First-principles data

With DFT (r2SCAN), we obtain for BaSiO3 (P-1) an elastic shear modulus of 25 GPa and a Young's modulus of 66 GPa. Calculations on HfRu₂Ir₂Ga₂Al (R3m, rhombohedral) with r2SCAN+rVV10 yield an atomic volume of 14.3 Å3/atom. Calculations on TiSe₅ (P2₁/m, monoclinic) with r2SCAN+D4 yield a bulk modulus K of 18 GPa. With DFT (r2SCAN), we obtain for a (110)-oriented surface of willemite-II trisilicon tetranitride (I4̄3d, cubic) a specific surface energy of 2.78 J/m2. Measurements on Si3N4 (phase not stated) find a mean surface energy of 1.8 J/m² (clean powder surface). With r2SCANh, we obtain for rubidium niobate (Cmcm, orthorhombic) a theoretical band gap of 5.13 eV. With r2SCAN+rVV10, we obtain for Ba3Ti3O6(BO3)2 (P-62m) a theoretical band gap of 2.66 eV. With hybrid DFT (HSE06), we obtain for CaAlO(BO₃) (C2/c, monoclinic) a theoretical band gap of 6.52 eV. Calculations on Dy6ReO12 (P21/c) with DFT (r2SCAN) yield an elastic shear modulus of 66 GPa and a Young's modulus of 174 GPa. Calculations on Fe₄Sb₂O₉ (Pbam, orthorhombic) with r2SCAN+U yield an elastic shear modulus of 47 GPa and a Young's modulus of 120 GPa. Calculations on Ba7Cd2Zn4Hf4O21 (Cmmm) with DD-RSH-CAM with spin-orbit coupling yield a theoretical DD-RSH-CAM direct–fundamental gap difference E_g,dir − E_g of 1.00 eV. Calculations on ZnSnSb2 (I-42d) with r2SCAN+rVV10 yield a density of 5.72 g/cm3, an E_hull (compound itself excluded from the hull) of -41 meV/atom and a cohesive energy per atom of 2.77 eV atom⁻¹. When ZnSnSb2 (I-42d) is measured, the density is 5.752 g/cm³ (chalcopyrite, X-ray). Calculations on NiCu₃Zn₂ (Pmmm, orthorhombic) with DFT (r2SCAN) yield an elastic shear modulus of 54 GPa and a Young's modulus of 146 GPa.